Simulation summary

Compound; Symmetry; System; Theory; Remark; Result
α-Al2O3; R-3c; Nb on Al's site, charge -1, spin 3/2, about C3 symmetry, nucleus: O with 4 Al at 1.85 to 2.00 Å, 3.23 Å from the atom with the most spin, mean of 3 alike; r2SCAN on HSE06 geometries; -; "quadrupolar coupling constant χ of oxygen-17 2.16 MHz; net unpaired spin inside the atomic Voronoi polyhedron 0.013 electrons"
Mg₃CdTe₄; P4̄3m, #215; substitutional Si on the Te site (SiTe), an ordered alloy, in the growth that favours it most, with chemical potentials relative to the elements of 0 eV for Si and -1.03 eV for Te; r2SCAN+rVV10 with HSE06 band edges; not checked against measurements; formation energy for E_F in the middle of the band gap 3.27 eV